KTeOF3 (P21) by r2SCAN => frequency of the highest phonon mode 871 cm⁻¹, frequency of the highest longitudinal optical (LO) mode at the Γ point 871 cm⁻¹, average phonon wavenumber 248 cm⁻¹, Debye temp. (from avg. phonon frequency) 475 K, largest gap in the vibrational density of states (VDOS) 270 cm⁻¹, phonon zero-point energy EZP 46.0 meV/atom
cubic Y2O3 (Ia-3) by r2SCAN => specific heat capacity at 300 K 0.451 J/g·K
Cu2SnO3 (Imm2, no. 44) by r2SCAN => total DOS at the Fermi energy calculated with SOC 0.17 per eV per atom
CdO (P63mc) by r2SCAN => average self-force constant of Cd 143 N/m, average self-force constant of O 151 N/m
BaSbO(BO3) (Pnma, no. 62), n-type carriers by r2SCAN + SOC => highest power factor normalised by the relaxation time at 300 K 10 ×10¹⁰ W/(m K² s), highest power factor normalised by the relaxation time at 600 K 27 ×10¹⁰ W/(m K² s), highest power factor normalised by the relaxation time at 900 K 39 ×10¹⁰ W/(m K² s)
RbKTl2O2 (Cm) by r2SCAN => frequency of the highest phonon mode 441 cm⁻¹, frequency of the highest longitudinal optical (LO) mode at the Γ point 441 cm⁻¹, average phonon wavenumber 152 cm⁻¹, Debye temp. (from avg. phonon frequency) 292 K, largest gap in the vibrational density of states (VDOS) 62 cm⁻¹, phonon zero-point energy EZP 28.3 meV/atom
LiDyS2 (R-3m, no. 166) by r2SCAN (remark: 4f levels left out) => E_hull 0.0 meV/atom, ρ 4.76 g/cm³
Rb2AgPS4 (P-1, no. 2) by r2SCAN+rVV10 => constant-volume specific heat capacity at 298 K 0.410 J/g·K
MgCoF4 (I41md, no. 109) by r2SCAN+U => cell volume per atom 11.3 Å³/atom
La3O3S (R-3, no. 148), T/K = 300 by r2SCAN => a-axis lattice thermal conductivity of a single 100 nm grain 5.4 W m-1 K-1, single-grain lattice thermal conductivity κl (b axis, 100 nm grain) 5.4 W m-1 K-1, phonon thermal conductivity in the c direction inside one 100 nm grain 2.8 W m-1 K-1
Ba2HfTe2S2 (I4/mmm, no. 139) by r2SCAN + SOC (remark: The undoped crystal's own electrons and holes change the coefficient by 10 μV/K or more up to 10¹⁸ per cm³ at 300 K, up to 10¹⁹ at 600 K and up to 10²⁰ at 900 K, and the second set's often at heavier doping and lower temperature too. Those values, of which some even have their sign reversed, hang on the gap, and on giving electrons and holes the same relaxation time. r2SCAN usually makes a gap too narrow. HSE06 gives these bands a gap of 0.56 eV) => Seebeck coefficient at zero doping and 300 K with 1/τ(E) ∝ DOS(E) 139 uV/K, Seebeck coefficient at zero doping and 600 K with 1/τ(E) ∝ DOS(E) -60 uV/K, Seebeck coefficient at zero doping and 900 K with 1/τ(E) ∝ DOS(E) -124 uV/K
La2Rh2In (P4/mbm) by r2SCAN => percent a-axis strain at 1% volumetric strain 0.35, percentage lattice strain Δc/c at 1% volume dilatation 0.30